Computed values

PBEsol predicts that Ru2TaSb (I4/mmm) has a magnetic moment per atom of 0.00 μB/atom.
PBEsol gives a (01-11) slab of trigonal SrZr2N3 (#164) a surface energy γ of 1.43 J/m².
r2SCAN gives triclinic Sc5AsS6 (#2) a calculated energy gap of 0.71 eV.
HSE06 predicts that rhombohedral Ba2MgTeO6 (#166) has a calculated direct band gap of 4.89 eV.
HSE06 gives trigonal Ca4Ta2O9 (#165) a calculated energy gap of 6.28 eV.
r2SCAN+rVV10 gives orthorhombic PdPS (#60) a calculated density of 5.18 g/cm³, an energy relative to competing phases of -60 meV per atom and a cohesive energy of 4.20 eV atom⁻¹. As measured, it has a density of 5.23 g/cm³ (single crystal, from lattice constants, X-ray diffraction).
HSE06 with spin-orbit coupling where it matters, at 300 K gives Ag4SnGe3P4H12I8Br4 (P1) a HSE06 hole DOS mass of 0.78 mₑ.
HSE06 predicts that tetragonal Sr2NiSbO6 (#87) has a calculated direct band gap of 2.02 eV.
r2SCAN gives monoclinic CsSbSe2 (#15) an incompressibility of 10 GPa.
r2SCAN predicts that orthorhombic Ag7Au11In2 (#25) has a volume of 17.8 Å³ per atom.
r2SCAN gives cubic Sr2Pa2O7 (#227) a heat of formation of -3.66 eV atom⁻¹.
r2SCAN gives a (01-14) slab of trigonal Li4SrSi2S2 (#164) a surface energy γ of 0.65 J/m².